Computed values

Crystal & Space group & System & Method & Remark & Result \\
\hline
NaSr6O6F & R-3 & - & HSE06 & - & calculated lowest direct bandgap 5.16 eV; calculated band gap in the presence of spin-orbit coupling 5.13 eV \\
Ba3Bi4O12 & Im-3m & - & r2SCAN & - & minimum site-exchange energy of two unlike atoms 3.05 eV \\
LiCa2YO4 & I4_1/amd & - & r2SCAN & - & atomic volume 13 Å³ per atom \\
LaTa2Ru3 & R3m & - & r2SCAN & - & E_surf for the lowest-energy termination of the most easily formed face 0.66 J/m²; electron work function for the energetically most favorable surface orientation and termination 2.59 eV \\
SrSi4O9 & P-6c2 & - & HSE06 & - & calculated lowest direct bandgap 6.58 eV \\
Ba4O(O2)3 & C2/m & - & HSE06 & - & calculated electronic band gap 3.9 eV \\
B3AsO6 & Cc & - & r2SCAN & - & calculated electronic band gap 5.7 eV \\
GaRh2O6 & P4_2/mnm & - & r2SCAN & - & incompressibility 242 GPa \\
GeSi4C5 & P63mc & - & DD-RSH-CAM with spin-orbit coupling & - & calculated difference between the lowest direct and fundamental band gaps (E_dir − E_g) in DD-RSH-CAM 1.92 eV \\
KNaBi2Te4 & R-3m & - & r²SCAN+rVV10 & - & ρ 6.00 g cm⁻³; energy relative to competing phases 1 meV atom⁻¹; cohesion energy 2.83 eV atom⁻¹ \\
CaCdBe(SO4)F4 & I-4m2 & - & HSE06 & - & calculated lowest direct bandgap 6.58 eV \\
GdIn7Se20 & P21 & (20-1) surface & r²SCAN+rVV10 & - & E_vac − E_VBM 5.6 eV \\
HfOSe & P4/nmm & - & r²SCAN+rVV10 & - & atomic volume 15 Å³ per atom \\
CaRe8Ru47 & P-6m2 & - & r2SCAN & - & atomic volume 14 Å³ per atom \\
La17Cu6CmO36 & C2/m & - & r²SCAN+U & - & formation energy -3.0 eV atom⁻¹ \\
La2Y3Si3C & P6_3/mcm & (0001) surface plane & r2SCAN & perhaps lowered by a distortion & surface energy per unit area 0.8 J/m² \\